Simulation summary

V₈NbZr₃ [R3m] by r2SCAN → net moment 0.2 μB/atom
CaSn(SO4)3 [R3c] by r2SCAN with spin–orbit coupling → valence spin splitting 0.00 meV, conduction spin splitting 0.00 meV
Au₂Ag₅Te₄ [C2/m] by r2SCAN+rVV10 → calculated band gap 0.0 eV
ScRbCs₂Br₆ [Pmmn] by r2SCAN+rVV10 → mean electron mass 4.60 m_e